Computed values

Q: What does PBE give for LiCoAl2 in Fm-3m?
A: The mass density is 3.956 g/cm³, the nearest-neighbor distance averaged over all atoms is 2.537 angstrom, the unit-cell edge length a is 5.860 angstrom and the mean distance d_avg of the 8 nearest atoms from the Li site is 2.537 angstrom.

Q: What does PBEsol give for In2Ga2AlAs5 in F222 (Imm2 order with 0% unlike pairs)?
A: The mass density is 5.146 g/cm³ and the nearest-neighbor distance averaged over all atoms is 2.513 angstrom.

Q: What does PBE give for Na3NbO8 in I-42m?
A: The mass density is 3.075 g/cm³, the nearest-neighbor distance averaged over all atoms is 1.772 angstrom, the unit-cell edge length a is 6.229 angstrom, the cell length c is 8.070 angstrom and the average distance from the Na site to the atoms in its nearest-neighbour shell is 2.757 angstrom.

Task: estimate the PBEsol result for In2Te5 in I4/m.
Answer: mass density 6.196 g/cm³, nearest-neighbor distance averaged over all atoms 2.856 angstrom, unit-cell edge length a 7.986 angstrom, cell length c 7.292 angstrom and mean distance d_avg of the 4 nearest atoms from the In site 2.829 angstrom

Task: estimate the LDA result for AuIn2 in Fm-3m (remark: doubtful).
Answer: mass density 10.45 g/cm³
Experiment gives it a density of 10.3 g/cm³.

Q: What does PBE give for Ge2Sn2SeTe3 in P4/mmm?
A: The mass density is 6.056 g/cm³, the nearest-neighbor distance averaged over all atoms is 3.030 angstrom, the unit-cell edge length a is 4.335 angstrom, the cell length c is 12.32 angstrom and the mean distance d_avg of the 6 nearest atoms from the Ge site is 3.071 angstrom.

Task: estimate the PBE+D3(BJ) result for W2S3Se in P-3m1.
Answer: mass density 8.348 g/cm³, nearest-neighbor distance averaged over all atoms 2.430 angstrom, unit-cell edge length a 3.184 angstrom and cell length c 24.60 angstrom

Task: estimate the PBE+D3(BJ) result for AgSbF2Br2 in Pmn21.
Answer: mass density 5.451 g/cm³, nearest-neighbor distance averaged over all atoms 2.368 angstrom, unit-cell edge length a 4.056 angstrom, b-axis lattice constant 7.492 angstrom, cell length c 8.571 angstrom and mean distance d_avg of the 5 nearest atoms from the Ag site 2.843 angstrom

Task: estimate the PBE result for SiGe in I-4m2.
Answer: mass density 4.843 g/cm³, nearest-neighbor distance averaged over all atoms 2.582 angstrom, unit-cell edge length a 4.972 angstrom, cell length c 2.793 angstrom and mean distance d_avg of the 6 nearest atoms from the Ge site 2.653 angstrom

Task: estimate the PBEsol result for cubic AlP (-0.5% equibiaxial strain in (110)).
Answer: mass density 2.366 g/cm³, nearest-neighbor distance averaged over all atoms 2.361 angstrom, d_min(P–first shell) 2.361 angstrom, longest P bond length in the first coordination shell 2.366 angstrom and lattice strain Δd/d0 of the (110) planes 0.338 %
Experiment gives unstrained AlP (cubic, F-43m) a density of 2.4 g/cm³ (300 K).

Q: What does PBE give for InGa4Bi5 in R3m?
A: The mass density is 6.849 g/cm³, the nearest-neighbor distance averaged over all atoms is 2.809 angstrom, the unit-cell edge length a is 4.617 angstrom, the cell length c is 56.67 angstrom and the mean distance d_avg of the 4 nearest atoms from the Bi site is 2.831 angstrom.

Q: What does LDA give for Ca2TaSnO6 in P4/mmm?
A: The mass density is 6.244 g/cm³, the nearest-neighbor distance averaged over all atoms is 2.151 angstrom, the unit-cell edge length a is 5.642 angstrom, the cell length c is 3.975 angstrom and the mean distance d_avg of the 12 nearest atoms from the Ca site is 2.818 angstrom.

Task: estimate the PBE result for SnC7 in Pmm2.
Answer: mass density 5.329 g/cm³, nearest-neighbor distance averaged over all atoms 1.657 angstrom, unit-cell edge length a 2.753 angstrom, b-axis lattice constant 5.716 angstrom, cell length c 4.017 angstrom and mean distance d_avg of the 4 nearest atoms from the C site 1.702 angstrom

Task: estimate the PBE result for HfNbC2 in Imma.
Answer: mass density 10.34 g/cm³, nearest-neighbor distance averaged over all atoms 2.268 angstrom, unit-cell edge length a 6.444 angstrom, b-axis lattice constant 9.131 angstrom and cell length c 6.451 angstrom

Task: estimate the PBE+D3(BJ) result for In4Te2SeS in P3m1 (P3m1 site ordering, fraction of unlike pairs = 12%).
Answer: mass density 5.475 g/cm³, nearest-neighbor distance averaged over all atoms 2.727 angstrom, unit-cell edge length a 4.154 angstrom and cell length c 33.51 angstrom

Q: What does PBEsol give for In3Na5O4 in Pm?
A: The mass density is 3.817 g/cm³, the nearest-neighbor distance averaged over all atoms is 2.199 angstrom, the unit-cell edge length a is 6.002 angstrom, the b-axis lattice constant is 6.303 angstrom, the cell length c is 6.629 angstrom and the lattice parameter β (conventional cell) is 114.8 degrees.

Q: What does PBE give for WCrAl10 in P312?
A: The mass density is 4.629 g/cm³, the nearest-neighbor distance averaged over all atoms is 2.717 angstrom, the unit-cell edge length a is 4.873 angstrom, the cell length c is 8.821 angstrom and the mean distance d_avg of the 12 nearest atoms from the Cr site is 2.755 angstrom.

Q: What does rev-vdW-DF2 give for ZrSnCl6 in P-31m?
A: The mass density is 2.894 g/cm³, the nearest-neighbor distance averaged over all atoms is 2.533 angstrom, the unit-cell edge length a is 6.261 angstrom, the cell length c is 7.142 angstrom and the mean distance d_avg of the 6 nearest atoms from the Sn site is 2.862 angstrom.

Q: What does r2SCAN give for SrBaZr2O6 in P4/mmm?
A: The mass density is 5.731 g/cm³, the nearest-neighbor distance averaged over all atoms is 2.253 angstrom, the unit-cell edge length a is 4.178 angstrom, the cell length c is 8.356 angstrom and the mean distance d_avg of the 12 nearest atoms from the Ba site is 2.980 angstrom.

Task: estimate the PBEsol result for PbZn5SeTe5 in P3m1.
Answer: mass density 5.928 g/cm³, nearest-neighbor distance averaged over all atoms 2.621 angstrom, unit-cell edge length a 4.253 angstrom, cell length c 22.37 angstrom and mean distance d_avg of the 4 nearest atoms from the Pb site 3.094 angstrom

Q: What does PBE+D3(BJ) give for W2MoReSe8 in Pm?
A: The mass density is 8.759 g/cm³, the nearest-neighbor distance averaged over all atoms is 2.531 angstrom, the unit-cell edge length a is 5.913 angstrom, the b-axis lattice constant is 3.250 angstrom, the cell length c is 12.71 angstrom and the lattice parameter β (conventional cell) is 95.75 degrees.

Task: estimate the PBEsol result for TaAg in Cmmm.
Answer: mass density 14.09 g/cm³, nearest-neighbor distance averaged over all atoms 2.721 angstrom, unit-cell edge length a 3.223 angstrom, b-axis lattice constant 4.386 angstrom, cell length c 4.819 angstrom and mean distance d_avg of the 14 nearest atoms from the Ta site 2.997 angstrom

Task: estimate the PBEsol result for La8O8STe3 in P4/mmm.
Answer: mass density 6.549 g/cm³, nearest-neighbor distance averaged over all atoms 2.582 angstrom, unit-cell edge length a 4.042 angstrom, cell length c 25.67 angstrom and mean distance d_avg of the 4 nearest atoms from the La site 2.355 angstrom

Task: estimate the PBEsol result for ZrCrN2 in P4/mmm.
Answer: mass density 6.751 g/cm³, nearest-neighbor distance averaged over all atoms 2.178 angstrom, unit-cell edge length a 3.110 angstrom, cell length c 4.355 angstrom and mean distance d_avg of the 6 nearest atoms from the Cr site 2.192 angstrom